When YFe5Ga7 in Imm2 is calculated with r2SCAN+SOC, the orbital moment per Y atom (M ∥ c) is -0.006 μ_B and the yttrium orbital moment m_orb for S ∥ a is -0.014 μ_B.

We ran r2SCAN+SOC on monoclinic ScMnN₂ in C2/m, No. 12 and found that its orbital moment μ_L of Mn for b-axis magnetisation is -0.010 μ_B and its Mn orbital moment for magnetization along [101] is -0.010 μ_B.

When tetragonal Pt₄FeMg₃ in P4/mmm, No. 123 is calculated with r2SCAN+SOC, the orbital moment per Fe atom (M ∥ c) is 0.075 μ_B and the iron orbital moment m_orb for S ∥ a is 0.039 μ_B.

When tetragonal Cr₂BaAs₂ in I4/mmm, No. 139 is calculated with r2SCAN+SOC, the orbital moment per Cr atom (M ∥ c) is -0.012 μ_B and the chromium orbital moment m_orb for S ∥ a is -0.013 μ_B.

When orthorhombic MnLuCsS₃ in Cmcm, No. 63 is calculated with r2SCAN+SOC, the orbital moment per Mn atom (M ∥ c) is 0.005 μ_B and the m_orb(Mn) for M ∥ [0.13 1 0] is 0.010 μ_B.

When rhombohedral SnMn₄Te₈ in R3̄m, No. 166 is calculated with r2SCAN+SOC, the orbital moment per Sn atom (M ∥ c) is -0.009 μ_B and the tin orbital moment m_orb for S ∥ a is -0.012 μ_B.

When tetragonal Bi₂CrTi₄ in I4/mcm, No. 140 is calculated with r2SCAN+SOC, the orbital moment per Bi atom (M ∥ c) is 0.008 μ_B and the bismuth orbital moment m_orb for S ∥ a is 0.006 μ_B.

When La2CoCuN in P4/mmm is calculated with r2SCAN+SOC, the orbital moment per La atom (M ∥ c) is -0.007 μ_B.